Simulation summary

Crystal, Space group, Functional, Y 4d partial density of states at the Fermi level per eV per Y atom, Co 3d partial density of states at the Fermi level per eV per Co atom, Rh 4d partial density of states at the Fermi level per eV per Rh atom
Y6CoRh2, P21/c, r2SCAN meta-GGA, 0.81, 0.40, 0.23